Simulation summary

| Crystal | Symmetry | Functional | Result | measured |
|---|---|---|---|---|
| Al4GeO8 | C2/m | r2SCAN | mass per unit volume 3.99 g/cm^3; E_compound − E_competing phases 16 meV atom⁻¹; cohesive energy 6.11 eV per atom | Al4GeO8 (phase not stated): density 3.63 g/cm³ |
| GaSbHBr | P3m1 | r²SCAN+rVV10 | mass per unit volume 4.21 g/cm^3; E_compound − E_competing phases 100 meV atom⁻¹; cohesive energy 2.67 eV per atom | - |
| Zn2CdTeIBr3 | P3m1 | r2SCAN | mass per unit volume 4.88 g/cm^3; E_compound − E_competing phases 142 meV atom⁻¹; cohesive energy 2.17 eV per atom; electronic density of states at the Fermi level N(EF) 0.15 per eV per atom | - |
| WZrO4 | R-3m | r²SCAN+U | mass per unit volume 8.88 g/cm^3; E_compound − E_competing phases 53 meV atom⁻¹ | - |
| Hg3Cs2Se4 | Ibam | r²SCAN+rVV10 | mass per unit volume 6.81 g/cm^3; E_compound − E_competing phases -36 meV atom⁻¹; cohesive energy 2.38 eV per atom | density 6.83 g/cm³ (orthorhombic, X-ray density) |
| Sb4Si3O12 | C2 | r2SCAN | mass per unit volume 3.87 g/cm^3; E_compound − E_competing phases 63 meV atom⁻¹; cohesive energy 5.15 eV per atom | - |
| In2YN3 | Cmc21 | r2SCAN | mass per unit volume 6.10 g/cm^3; E_compound − E_competing phases 84 meV atom⁻¹; cohesive energy 4.51 eV per atom | - |
| CsPbF3 | P4mm | r²SCAN+rVV10 | mass per unit volume 6.03 g/cm^3; cohesive energy 4.04 eV per atom | CsPbF3 (Pm-3m): density 6 g/cm³ |
| Al7Zn2Cu2Li | P4/mmm | r2SCAN | mass per unit volume 4.26 g/cm^3; E_compound − E_competing phases 79 meV atom⁻¹; cohesive energy 3.20 eV per atom; electronic density of states at the Fermi level N(EF) 0.32 per eV per atom | - |
| RuTiO4 | P21/c | r2SCAN | mass per unit volume 5.61 g/cm^3; E_compound − E_competing phases 25 meV atom⁻¹; cohesive energy 5.96 eV per atom | - |
| MgHg2 | P4/nmm | r2SCAN | mass per unit volume 10.37 g/cm^3; E_compound − E_competing phases 56 meV atom⁻¹; cohesive energy 0.97 eV per atom; electronic density of states at the Fermi level N(EF) 0.30 per eV per atom | - |
| Al3Cu13 | Amm2 | r2SCAN | mass per unit volume 7.87 g/cm^3; E_compound − E_competing phases 29 meV atom⁻¹; cohesive energy 3.96 eV per atom; electronic density of states at the Fermi level N(EF) 0.30 per eV per atom | - |